First-principles data

HSE06 hybrid DFT run on SnBi₃ (Pmm2, no. 25) (remark: doubtful) finished: mean Fermi velocity ⟨vF⟩ = 8.537 10⁵ m/s
r²SCAN+D3(BJ) run on Se (C2/m, no. 12), at p = 4 GPa (remark: doubtful) finished: mean Fermi velocity ⟨vF⟩ = 5.725 10⁵ m/s
HSE06 hybrid DFT run on Y₂PdAg (P4/mmm, no. 123) (remark: doubtful) finished: mean Fermi velocity ⟨vF⟩ = 6.716 10⁵ m/s
DFT-LDA run on Hf₂CuGa (Fm-3m, no. 225) (remark: doubtful) finished: mean Fermi velocity ⟨vF⟩ = 3.047 10⁵ m/s
HISS run on Ca₃Mg (Pm-3m, no. 221) (remark: doubtful) finished: mean Fermi velocity ⟨vF⟩ = 5.673 10⁵ m/s
HSE06 hybrid DFT run on Ba2LiCu (P4/mmm) (remark: doubtful) finished: mean Fermi velocity ⟨vF⟩ = 3.402 10⁵ m/s
HSE06 hybrid DFT run on PtAg₃ (Pm-3m, no. 221), at p = 2 GPa finished: mean Fermi velocity ⟨vF⟩ = 10.44 10⁵ m/s
HSEsol run on TiTaMoRh (F-43m, no. 216) finished: mean Fermi velocity ⟨vF⟩ = 3.492 10⁵ m/s